Formula, Symmetry, System, Functional, Remark, Result
(10-11)-oriented Au3SnBi3 surface, "R-3, No. 148", 13.6 Å thick film, HSE12s, doubtful: it includes the strain energy of another functional's geometry, γ_surf 0.24 J m⁻²
Mg4Pt2PdIn, "C2/m, No. 12", -, GGA-PBEsol, -, a 7.846 Å; cell length b 4.540 Å; unit-cell parameter c 7.917 Å; D_calc 8.839 g/cm3; nearest-neighbor distance averaged over all atoms 2.704 Å; average distance from In to its 14 nearest neighbors 2.999 Å
Nb2Pt, -, "(101) film, about 12 Å thick", HSE12s, -, workfunction 4.33 eV
Ga4Al4Te3SeS4, "P3m1, No. 156", -, PET-OMat-S+D3(BJ) (machine-learned potential), -, elastic stiffness constant C44 7.68 GPa; ω_max(Γ) of the simulation cell 407.3 cm^-1; energy relative to the composition-weighted average of GaAlTeS and GaAlSeS in their P3m1 forms 1.297 meV/atom; Poisson's ratio (Hill) 0.255
(110)-oriented ScPt5Zn4 surface, "P4/mmm, No. 123", 8.2 Å thick film, HSEsol, doubtful, density of states N(E) averaged over approximately E_F ± 0.2 eV 0.372 states/eV per atom
Zr6NO2, "Pnnm, No. 58", -, HISS, -, density of states N(E) averaged over approximately E_F ± 0.4 eV 0.344 states/eV per atom
chalcopyrite AgInS2, I-42d, "Zr substituting for Ag, 1 in 10", HLE16, "doubtful: the moment doesn't fit the electron count, so bands are partly filled on this k-mesh", net spin magnetisation per cell 2.041 Bohr magnetons; largest local magnetic moment (spin contribution) 1.360 Bohr magnetons
V8Co, "I4/mmm, No. 139", -, EV93, -, density of states N(E) averaged over approximately E_F ± 0.4 eV 1.220 states/eV per atom
HfWSi2C4, "P3m1, No. 156", "Ga_Si (site 1 of 2), site fraction 1/8", GGA-PBEsol, -, substitution energy 1.53 eV
(10-10)-oriented TiNb2C surface, "P6_3/mmc, No. 194", 10.6 Å thick film, HSE06 hybrid DFT, -, density of states N(E) averaged over approximately E_F ± 0.2 eV 0.578 states/eV per atom
Ta4NbCN4, "P3m1, No. 156", "neutral Ta_Nb, 40-atom supercell", GGA-PBEsol, -, density of states N(E) averaged over approximately E_F ± 0.4 eV 0.312 states/eV per atom
Mg2InN, R-3m, "neutral In vacancy, 28-atom cell", HISS, -, density of states N(E) averaged over approximately E_F ± 0.4 eV 0.200 states/eV per atom
PtSnS, Pca21, "(100) surface, 9.2 Å film", HSE12, doubtful: it includes the strain energy of another functional's geometry, γ_surf 1.07 J m⁻²
BaHAt, "P4/nmm, No. 129", -, HSE06 hybrid DFT, -, V/N 30.9 Å3/atom
(11-20)-oriented Ga4AlN2P3 surface, "R3m, No. 160", 7.2 Å thick film, optB88-vdW, -, electron affinity χ 4.54 eV
NaHS (sodium hydrosulfide), "R3m, No. 160", "P_S, site fraction 1/12", HSE06 hybrid DFT, doubtful: it includes the strain energy of another functional's geometry, substitution energy 3.06 eV
(100)-oriented HfRuNiSi2 surface, "I-4m2, No. 119", 3.8 Å thick film, GGA-PBEsol, -, density of states N(E) averaged over approximately E_F ± 0.2 eV 0.434 states/eV per atom
LaRh3Ga2, P6/mmm, "neutral C interstitial, 36-atom cell, from the pure elements", GGA-PBEsol, -, defect formation energy 1.57 eV
ordered WS1.5Te0.5, -, "vanadium substituting for W (next to 5 S and 1 Te) in a sheet, site fraction 1/12", GGA-PBEsol, -, net spin magnetisation per cell 1 Bohr magnetons; largest local magnetic moment (spin contribution) 0.304 Bohr magnetons
RbAlPH, "P6_3mc, No. 186", -, WC, -, electron effective mass 0.42 m₀
Ag4SiO4 (silver orthosilicate), "P4_2/n, No. 86", "Sb_Si, site fraction 1/4", r2SCAN meta-GGA, -, a 7.591 Å; unit-cell parameter c 4.701 Å; mean distance between the dopant and its 4 nearest neighbours 1.920 Å; per-atom volume change ΔV/V_0 3.541 %
RbLiTeCl6, "P312, No. 149", "neutral Rb_i, pure-element reservoirs, 27-atom supercell", GGA-PBEsol, -, defect formation energy -1.23 eV
Ir2CoNi, "I4/mmm, No. 139", -, MACE-MPA-0 (machine-learned potential), -, VRH shear modulus G 153.1 GPa; VRH Young's modulus 392.2 GPa; elastic stiffness constant C11 464.0 GPa; elastic stiffness constant C12 217.6 GPa; elastic stiffness constant C13 224.2 GPa; elastic stiffness constant C33 424.2 GPa
V6MnCo, "P4/mmm, No. 123", -, GGA-PBEsol, -, density of states N(E) averaged over approximately E_F ± 0.4 eV 0.858 states/eV per atom